{"formula": "Ta2N", "sg": "P-31m", "case": "C migration by the interstitial mechanism, at rest C takes a site of N and pushes that atom out, at the highest saddle for diffusion in three dimensions, C next to 4 Ta, host N displaced off the lattice sites", "xc": "DFT (r2SCAN)", "d_min(C-Ta) [angstrom]": 1.94, "shortest distance from C to the ideal lattice position of a remaining Ta atom [angstrom]": 1.52, "d(C–nearest vacant N site) [angstrom]": 1.7, "jump length λ of the carbon atom [angstrom]": 1.73}